First-principles data

formula & space group & system & method & E$_{vac}$ − E$_F$ [eV] \\
\hline
vanadium molybdenum carbide (V$_2$Mo$_2$C$_3$) & C2/m & (201) slab & r²SCAN & 4.01 \\
ruthenium boride (RuB$_4$) & Pmmn & (110) slab & r2SCAN+rVV10 & 5.42 \\
gold indium silicide (Au$_5$InSi) & P4/mmm & (103) slab & r²SCAN & 4.51 \\
chromium oxide (CrO$_2$) & Pnma & (101) slab & r²SCAN & 6.41 \\